With LDA, we obtain for the (110) surface plane of Ti₂MoAu (Fm3̄m) (11.1-Å-thick slab) an electron work function of 4.67 eV. With HSE06, we obtain for the (001) surface plane of RuPt₂ (I4/mmm) (17.5-Å-thick slab) an electron work function of 5.45 eV. With PBEsol, we obtain for the (110) surface plane of Hf₂Zr₂NbN₅ (I4mm) (4.5-Å-thick slab) an electron work function of 2.86 eV. With PBEsol, we obtain for a (100) film of Mo2CoB2 (about 11 Å thick, with Ni for the outermost Co) an electron work function of 4.49 eV. With LDA, we obtain for the (112̄0) surface plane of RbCoBiCl₆ (P312) (10.0-Å-thick slab) an electron work function of 5.36 eV. Calculations on the (100) surface plane of NbW₂Mo₄ (I4mm) (4.7-Å-thick slab) with HSE06 yield an electron work function of 3.79 eV. With HSE06, we obtain for the (110) surface plane of TaPd (P4/mmm) (5.9-Å-thick slab) an electron work function of 4.29 eV. Calculations on the (110) surface of Pd2NiTe4 (C2/m) (7.6 Å film) with r2SCAN yield an electron work function of 4.80 eV. Calculations on the (001) surface of La5Ga2 (C2/c) (8.7 Å film) with PBEsol yield an electron work function of 2.81 eV. With PBEsol, we obtain for the (100) surface of Pt2AuZn6 (C2/m) (8.1 Å film) an electron work function of 4.50 eV. Calculations on a (010)-oriented film of ordered InP₀.₄Sb₀.₆ (thickness ≈ 9 Å, indices referred to the ordered cell, Al substituted for the outermost In) with PBEsol yield an electron work function of 4.54 eV. Calculations on the (010) surface plane of Ti₂TaMo₆ (C2/m) (13.2-Å-thick slab) with PBEsol yield an electron work function of 4.79 eV.